{"formula": "MgH2WO5", "sg": "P-1", "xc": "MACE-MPA-0 (machine-learned potential)", "G_VRH [GPa]": 28.12, "VRH-averaged elastic modulus E [GPa]": 72.28, "max. Γ phonon freq. (computed cell) [1/cm]": 3530, "VRH Poisson's ratio": 0.285, "polycrystalline longitudinal sound velocity [km/s]": 4.682, "transverse acoustic velocity v_T in polycrystalline form [km/s]": 2.566}
{"formula": "MgAgN", "sg": "Pnma", "xc": "PET-OMAD-S (machine-learned potential)", "G_VRH [GPa]": 47.56, "VRH-averaged elastic modulus E [GPa]": 125.8, "VRH Poisson's ratio": 0.322, "polycrystalline longitudinal sound velocity [km/s]": 5.395, "transverse acoustic velocity v_T in polycrystalline form [km/s]": 2.762, "Debye temperature from elastic wave velocities [K]": 392.0}
{"formula": "Y₃TiO₆", "sg": "R3, rhombohedral", "xc": "SevenNet-l3i5 (machine-learned potential)", "G_VRH [GPa]": 43.68, "VRH-averaged elastic modulus E [GPa]": 118.5, "max. Γ phonon freq. (computed cell) [1/cm]": 519.0, "ΔE_mix vs. R3̄c Y₂O₃ and R3̄c Ti₂O₃ [meV per atom]": 77.03, "VRH Poisson's ratio": 0.356, "polycrystalline longitudinal sound velocity [km/s]": 6.299}
{"formula": "LiAgTa₂O₆", "sg": "R32, rhombohedral", "xc": "DFT (LDA)", "G_VRH [GPa]": 70.61, "VRH-averaged elastic modulus E [GPa]": 187.2, "max. Γ phonon freq. (computed cell) [1/cm]": 915.5, "VRH Poisson's ratio": 0.326, "polycrystalline longitudinal sound velocity [km/s]": 5.627, "transverse acoustic velocity v_T in polycrystalline form [km/s]": 2.862}
{"formula": "Pb₄TeSe₃", "sg": "Pm3̄m, cubic", "xc": "rev-vdW-DF2", "G_VRH [GPa]": 26.73, "VRH-averaged elastic modulus E [GPa]": 67.48, "ΔE_mix vs. Fm3̄m PbSe and Fm3̄m PbTe [meV per atom]": 25.99, "VRH Poisson's ratio": 0.263, "polycrystalline longitudinal sound velocity [km/s]": 3.212, "transverse acoustic velocity v_T in polycrystalline form [km/s]": 1.823}
{"formula": "In₆P₄SbAs", "sg": "C222, orthorhombic", "xc": "DFT-PBEsol", "G_VRH [GPa]": 27.84, "VRH-averaged elastic modulus E [GPa]": 72.18, "max. Γ phonon freq. (computed cell) [1/cm]": 315.7, "ΔE_mix vs. I4̄m2 In₃P₂As and I4̄m2 In₃P₂Sb [meV per atom]": 2.379, "VRH Poisson's ratio": 0.297, "Vickers hardness (empirical model) [GPa]": 4.203}
{"formula": "MoW₃O₁₂", "sg": "Im3̄m, cubic", "xc": "DFT-PBE", "G_VRH [GPa]": 123.4, "VRH-averaged elastic modulus E [GPa]": 313.3, "max. Γ phonon freq. (computed cell) [1/cm]": 991.6, "VRH Poisson's ratio": 0.270, "polycrystalline longitudinal sound velocity [km/s]": 7.925, "transverse acoustic velocity v_T in polycrystalline form [km/s]": 4.449}
{"formula": "IrNi₂Au", "sg": "Pmmm, orthorhombic", "xc": "PET-OMat-S (machine-learned potential)", "G_VRH [GPa]": 77.26, "VRH-averaged elastic modulus E [GPa]": 204.4, "VRH Poisson's ratio": 0.323, "polycrystalline longitudinal sound velocity [km/s]": 4.361, "transverse acoustic velocity v_T in polycrystalline form [km/s]": 2.230, "Debye temperature from elastic wave velocities [K]": 312.1}
{"formula": "Al₆AsP₂Sb₃", "sg": "Pmm2, orthorhombic", "xc": "PET-OMat-S (machine-learned potential)", "G_VRH [GPa]": 34.40, "VRH-averaged elastic modulus E [GPa]": 86.58, "max. Γ phonon freq. (computed cell) [1/cm]": 404.6, "ΔE_mix vs. Pmm2 Al₂AsSb and Pmm2 Al₂PSb [meV per atom]": 0.813, "VRH Poisson's ratio": 0.258, "Vickers hardness (empirical model) [GPa]": 5.194}
{"formula": "TaWTi₆C₈", "sg": "P2/m, monoclinic", "xc": "SevenNet-l3i5 (machine-learned potential)", "G_VRH [GPa]": 161.0, "VRH-averaged elastic modulus E [GPa]": 400.0, "max. Γ phonon freq. (computed cell) [1/cm]": 708.4, "ΔE_mix vs. R3̄m WTi₃C₄ and R3̄m TaTi₃C₄ [meV per atom]": 4.195, "VRH Poisson's ratio": 0.242, "polycrystalline longitudinal sound velocity [km/s]": 7.960}
{"formula": "In3AlSb4", "sg": "Cm", "xc": "DFT-PBE", "G_VRH [GPa]": 21.00, "VRH-averaged elastic modulus E [GPa]": 53.49, "VRH Poisson's ratio": 0.273, "Vickers hardness (empirical model) [GPa]": 3.172, "polycrystalline longitudinal sound velocity [km/s]": 3.626, "transverse acoustic velocity v_T in polycrystalline form [km/s]": 2.025}
{"formula": "LiMgFe₄O₈", "sg": "F4̄3m, cubic", "xc": "MACE-MPA-0 (machine-learned potential)", "remark": "not the ground state", "G_VRH [GPa]": 60.78, "VRH-averaged elastic modulus E [GPa]": 157.3, "max. Γ phonon freq. (computed cell) [1/cm]": 553.8, "VRH Poisson's ratio": 0.294, "polycrystalline longitudinal sound velocity [km/s]": 7.190, "transverse acoustic velocity v_T in polycrystalline form [km/s]": 3.884}